1. extra copper atom in phosphosilicate glass with a 1:8 P-to-Si ratio, charge +1, mean over cells' lowest sites: DFT (r2SCAN) (remark: this method missed its lab check; the glass is a bond-switching model) separation of the copper atom from its closest neighbor 1.90 angstrom
2. rhodium metal (Rh) (Fm-3m), substitutional Cu on the Rh site at the 1/2⟨110⟩ 60° dislocation, Burgers vector 1/2⟨110⟩, line along ⟨110⟩, glide plane (111), one defect per 8.0 Å of line: DFT-PBEsol distance between Cu and its closest neighboring atom at the core 2.51 angstrom, Löwdin atomic charge of Cu at the dislocation core 0.55 e, distance from the dislocation core center to the most stable site 3.0 angstrom, excess Voronoi cell volume at its preferred segregation site in the solute-free core -2.5 %